DFT results

Hg2Rh [P4/mmm]
functional: rev-vdW-DF2
magnetization M: 0.0 μB per atom

CsSc8Si2Te8 [P2/m]
functional: r²SCAN+rVV10
volume per atom: 29 Å³/atom

(0001)-oriented CsNb3O6 surface [R-3]
functional: r²SCAN+rVV10
remark: may be polar
specific surface energy: 0.7 J m⁻²

Hf5N8Sc2Ti [P4/mmm]
functional: DFT (LDA)
magnetization M: 0.0 μB per atom